rhombohedral ZrSiC<sub>2</sub> (#160), neutral Si-on-Zr antisite defect, supercell size: 28 atoms by r2SCAN -> mean radial displacement of the defect's first coordination shell (positive outward) -0.199 Å, maximum displacement of a host atom from its unrelaxed position 0.248 Å
hexagonal TiMoS<sub>4</sub> (#187), neutral Mo-on-Ti antisite defect, supercell size: 24 atoms by PBE+D3(BJ) -> mean radial displacement of the defect's first coordination shell (positive outward) -0.011 Å, maximum displacement of a host atom from its unrelaxed position 0.020 Å
orthorhombic K<sub>2</sub>TaNbO<sub>6</sub> (#38), neutral O-site vacancy (site 3 of 5), supercell size: 30 atoms by r2SCAN -> mean radial displacement of the defect's first coordination shell (positive outward) 0.082 Å, maximum displacement of a host atom from its unrelaxed position 0.154 Å
HfSnS2Se2 (P3m1), neutral Se-on-S antisite (next to 3 Sn), 24-atom cell by PBE+D3(BJ) -> mean radial displacement of the defect's first coordination shell (positive outward) 0.021 Å, maximum displacement of a host atom from its unrelaxed position 0.029 Å
SiGe (Pm), neutral Si vacancy (site 3 of 4), 32-atom cell by PBEsol -> mean radial displacement of the defect's first coordination shell (positive outward) -0.538 Å, maximum displacement of a host atom from its unrelaxed position 2.019 Å
tetragonal Hf<sub>8</sub>N<sub>5</sub> (#115), neutral Hf-site vacancy (site 4 of 4), supercell size: 26 atoms by r2SCAN -> mean radial displacement of the defect's first coordination shell (positive outward) 0.029 Å, maximum displacement of a host atom from its unrelaxed position 0.173 Å
BiSb3Se2Te4 (P1), neutral Te vacancy (next to 1 Bi and 5 Sb), 30-atom cell by PBE+D3(BJ) -> mean radial displacement of the defect's first coordination shell (positive outward) -0.137 Å, maximum displacement of a host atom from its unrelaxed position 0.462 Å
NaH2As3O9 (P-1), neutral O vacancy (site 4 of 9), 30-atom cell by PBEsol -> mean radial displacement of the defect's first coordination shell (positive outward) -0.248 Å, maximum displacement of a host atom from its unrelaxed position 0.456 Å
TiSnS4 (P-3m1), neutral Sn vacancy, 24-atom cell by PBE+D3(BJ) -> mean radial displacement of the defect's first coordination shell (positive outward) -0.280 Å, maximum displacement of a host atom from its unrelaxed position 1.751 Å
BaSrGe2O6 (P4/mmm), neutral Sr-on-Ba antisite, 40-atom cell by PBEsol -> mean radial displacement of the defect's first coordination shell (positive outward) -0.045 Å, maximum displacement of a host atom from its unrelaxed position 0.059 Å
rhombohedral GaTaC<sub>2</sub> (#160), neutral Ta-site vacancy, supercell size: 28 atoms by PBE -> mean radial displacement of the defect's first coordination shell (positive outward) 0.243 Å, maximum displacement of a host atom from its unrelaxed position 0.450 Å
In2Ga3AlN6 (Cm), neutral Ga vacancy (site 3 of 3), 24-atom cell by PBEsol -> mean radial displacement of the defect's first coordination shell (positive outward) 0.182 Å, maximum displacement of a host atom from its unrelaxed position 0.246 Å
MnTe (Cmc21), neutral Mn-on-Te antisite, 32-atom cell by PBEsol -> mean radial displacement of the defect's first coordination shell (positive outward) -0.862 Å, maximum displacement of a host atom from its unrelaxed position 0.926 Å
rhombohedral Sn<sub>3</sub>Ge<sub>5</sub> (#160), neutral Sn-site vacancy (site 1 of 3), supercell size: 32 atoms by PBEsol -> mean radial displacement of the defect's first coordination shell (positive outward) -0.486 Å, maximum displacement of a host atom from its unrelaxed position 0.566 Å
triclinic Pb<sub>2</sub>SeTe (#1), neutral Pb-site vacancy (site 6 of 6), supercell size: 24 atoms by r2SCAN -> mean radial displacement of the defect's first coordination shell (positive outward) 0.037 Å, maximum displacement of a host atom from its unrelaxed position 0.272 Å
alpha-AlF3 (R-3c), neutral F vacancy, 32-atom cell by r2SCAN -> mean radial displacement of the defect's first coordination shell (positive outward) -0.036 Å, maximum displacement of a host atom from its unrelaxed position 0.068 Å
trigonal In<sub>3</sub>GaSe<sub>4</sub> (#156), neutral Ga-site vacancy, supercell size: 32 atoms by PBE+D3(BJ) -> mean radial displacement of the defect's first coordination shell (positive outward) -0.531 Å, maximum displacement of a host atom from its unrelaxed position 1.171 Å
trigonal ScIn<sub>2</sub>GaN<sub>4</sub> (#156), neutral Ga-on-Sc antisite defect, supercell size: 32 atoms by PBEsol -> mean radial displacement of the defect's first coordination shell (positive outward) -0.090 Å, maximum displacement of a host atom from its unrelaxed position 0.093 Å
orthorhombic Ba<sub>2</sub>OI<sub>2</sub> (#72), neutral I-site vacancy, supercell size: 30 atoms by LDA -> mean radial displacement of the defect's first coordination shell (positive outward) -0.020 Å, maximum displacement of a host atom from its unrelaxed position 0.096 Å
Cd2Zn4Se3Te3 (P3m1), neutral Te vacancy (site 1 of 3), 36-atom cell by PBEsol -> mean radial displacement of the defect's first coordination shell (positive outward) -0.431 Å, maximum displacement of a host atom from its unrelaxed position 0.861 Å
trigonal Sn<sub>2</sub>S<sub>3</sub>Se (#156), neutral S-on-Se antisite defect (site 1 of 2), supercell size: 36 atoms by PBE+D3(BJ) -> mean radial displacement of the defect's first coordination shell (positive outward) -0.029 Å, maximum displacement of a host atom from its unrelaxed position 0.029 Å
orthorhombic In<sub>2</sub>Ga<sub>5</sub>P<sub>7</sub> (#44), neutral In-site vacancy, supercell size: 28 atoms by r2SCAN -> mean radial displacement of the defect's first coordination shell (positive outward) -0.207 Å, maximum displacement of a host atom from its unrelaxed position 0.301 Å
tetragonal Cu<sub>3</sub>AgBr<sub>4</sub> (#111), neutral Cu-on-Ag antisite defect, -2% biaxial strain in the (001) plane of the ordered structure, 32-atom supercell by PBE -> mean radial displacement of the defect's first coordination shell (positive outward) -0.198 Å, maximum displacement of a host atom from its unrelaxed position 0.198 Å
orthorhombic ZrTiNbN<sub>3</sub> (#44), neutral Ti-on-Zr antisite defect, supercell size: 30 atoms by r2SCAN -> mean radial displacement of the defect's first coordination shell (positive outward) -0.045 Å, maximum displacement of a host atom from its unrelaxed position 0.092 Å